First-principles data

compound, space group, system, theory, remark, result, measured
Al8Si, I4/mmm, "aluminum-site cadmium (next to 10 Al and 2 Si), 1 out of 64", PET-OMat-S (machine-learned potential), -, substitutional energy 0.7 eV, -
YZnPS, -, "sulfur-site arsenic in a sheet, 1 out of 8", DFT (PBEsol), "doubtful: the moment doesn't fit the electron count, so bands are partly filled on this k-mesh", M_tot per cell 0.587 μB; largest local magnetic moment (spin contribution) 0.227 μB, -
SrVP2O8, C2/m, "Se substituting for O (site 2 of 3), 1 in 24", r²SCAN0, -, calculated gap between the highest occupied and lowest unoccupied levels 2.583 eV; M_tot per cell 3 μB; largest local magnetic moment (spin contribution) 0.875 μB, -
Mg2RhSi, P6_3/mmc, "neutral silicon-site vacancy, supercell size: 32 atoms", r2SCAN meta-GGA, doubtful, DOS within ~0.4 eV of E_F 0.293 states/eV per atom, -
ordered In0.1Ga0.1Al0.8N, P4/m, -, HSE06 hybrid DFT, -, ρ_calc 5.100 g/cc; average nearest-neighbor distance ⟨d_NN⟩ 2.000 Å; lattice constant a 6.519 Å; cell parameter along the c axis 4.140 Å; mean nearest-neighbour (NN) distance of gallium for a coordination number of 6 2.093 Å; mean nearest-neighbour (NN) distance of indium for a coordination number of 6 2.152 Å, -
MgLa3Al2, P4/mmm, "(110) surface, 5.3 Å film", DFT (PBEsol), -, vacuum work function 2.7 eV, -
Ca2Fe3RuSi2P2, C2, -, r2SCAN meta-GGA, -, ρ_calc 5.151 g/cc; average nearest-neighbor distance ⟨d_NN⟩ 2.381 Å; lattice constant a 5.568 Å; lattice constant b 9.709 Å; cell parameter along the c axis 5.568 Å; conventional unit cell angle β 90.33 °, -
ZrGeO4, C2/c, "Mn substituting for Zr, 1 in 4", HSE06 hybrid DFT, -, calculated width of the largest electronic gap close to E_F 2.172 eV; calculated gap between the highest occupied and lowest unoccupied levels 2.172 eV; M_tot per cell 3 μB; largest local magnetic moment (spin contribution) 3.174 μB, -
Zr2RhAu6, C2/m, "(010) surface, 5.8 Å film", r2SCAN meta-GGA, -, vacuum work function 4.6 eV, -
AuZn2Ga, P4/mmm, -, r2SCAN meta-GGA, -, average volume per atom 16 Å³/atom, -
LiYF4, I41/a, "(001) surface, 8.0 Å film", HISS, -, calculated smallest direct gap 10.07 eV, bulk LiYF4 (I41/a): band gap 10.5 eV
ordered AlP0.6Sb0.4, Imm2, "(100) surface, slab thickness = 6.1 Å", HSE06 hybrid DFT, -, specific surface energy 0.8 J/m², -
Sc5Co4Ga, P4/mmm, "(110) surface, slab thickness = 8.8 Å", r2SCAN meta-GGA, -, DOS within ~0.2 eV of E_F 0.569 states/eV per atom; largest local magnetic moment (spin contribution) 1.470 μB, -
Mn3CoSi, P213, -, PBEsol+DMFT, -, max. long-lived d moment (PM state) 1.444 μB; maximum instantaneous local moment of a d shell 2.410 μB; m*/m_band 3.139, -
Co4PtNi8, C2/m, "(100) surface, slab thickness = 11.7 Å", HSE12s, doubtful: it includes the strain energy of another functional's geometry, specific surface energy 0.7 J/m², -
BiSb6As, R3m, -, r2SCAN meta-GGA, doubtful, BiSb3–Sb3As mixing energy (R-3m endmembers as reference) 10.86 meV/atom, -
LaCuCdAs2, P3m1, "copper-site magnesium, 1 out of 6", DFT (PBEsol), -, calculated gap between the highest occupied and lowest unoccupied levels 0.000 eV, -
Co3Si, I4/mcm, -, DFT (PBEsol), -, formation enthalpy -0.3 eV/atom, -
PbZnTe2, P3m1, -, r2SCAN meta-GGA, -, electron band mass 0.11 m_0, -
Be2SnSiSb2As2, P1, -, PET-MAD-S 1.6 (machine-learned potential), -, transverse elastic wave velocity in the polycrystal 2.877 km/s; θ_D from elastic constants 332.4 K, -
2H-cadmium iodide, P-3m1, "free-standing 2D crystal, 4 layers thick", rev-vdW-DF2, -, energy of cleavage 0.2 J/m², -
SrLa3Zn2, P4/mmm, "(101) surface, 10.9 Å film", r2SCAN meta-GGA, -, average nearest-neighbor distance ⟨d_NN⟩ 3.236 Å; film thickness (nucleus to nucleus) 9.225 Å; minimum distance between any two atoms 3.001 Å, -
TaW3S8, Imm2, "sulfur-site arsenic (site 4 of 4), 1 out of 16", r²SCAN+D3(BJ)-ATM, -, DOS within ~0.4 eV of E_F 0.253 states/eV per atom, -
Mn2CrCGe, I4/mcm, -, HSE03, -, magnetization M 1.5 μB per atom, -